DFT results

At the r2SCAN+rVV10 level, the band of the bend of OH bonded to Si (mixed with the Si-O stretch of OH bonded to Si; motion of the slab's own bonds; one mode per cell) at the reacting site after the step O-MoOCl3* + H2S → O-MoOCl2(SH)* + HCl (earlier: MoOCl4 binds at O-H and loses Cl as HCl) on hydroxylated (101) face of α-cristobalite SiO2 with 4.9 OH nm⁻² present as single silanols (1.6 nm² per periodic cell) (remark: not checked against measurements; the product may have lower forms; less sure, as it couples to atoms that were held) shows an I_IR per cell (E ⊥ surface) of 39 km/mol. At the PBEsol on HSE06 geometries level, V_Ga-Sn_Ga in zinc-blende GaAs (F-43m, #216) (charge 0, spin 1, about Cs symmetry, nucleus: Ga with 4 As at 2.44 to 2.47 Å, 4.58 Å from the atom with the most spin, mean of 2 alike) (remark: probably depends on the cell's size) shows a Voronoi spin population of the atom of 0.010 electrons. According to DFT (LDA), Al/V co-substituted Pca2₁ Hf0.5Zr0.5O2 (Al on 9.38% of cation sites, V on 9.38% of cation sites) (zero stress, single Hf13Zr13Al3V3O64 SQS, single domain, axis 1 ∥ long axis, axis 3 ∥ P (fluorite reference)) (remark: not checked against measurements) has a second-order elastic constant C44 of 70 GPa, a second-order elastic constant C55 of 46 GPa and a second-order elastic constant C66 of 89 GPa. At the HISS level, Si_i in Si-I (total magnetic moment 1 μB for q = +1 and 0 μB for q = 0, metastable configuration at q = 0) (remark: one charge is never the lowest (negative U); such values missed their lab check) shows a vertical optical emission energy, conduction band to defect, charge +1 before capture of 0.26 eV, a vertical optical transition energy for electron ionization at q = 0 of 0.94 eV, a vertical photoluminescence energy for hole capture at charge 0 of 0.48 eV and a vertical absorption energy for exciting a valence band electron to the defect at charge +1 of 1.16 eV.